ordered Cd₂SnSe₁.₅S₂.₅ (Pm) by optPBE-vdW (remark: doubtful: it includes the strain energy of another functional's geometry) -> mixing enthalpy with respect to I-42m Cd₂SnSe₄ and I-42m Cd₂SnS₄ 1.948 meV atom⁻¹
Cd2SnSe3S (Cm) by PET-MAD-S 1.6 (machine-learned potential) -> mixing enthalpy with respect to I-42m Cd₂SnSe₄ and I-42m Cd₂SnS₄ 1.128 meV atom⁻¹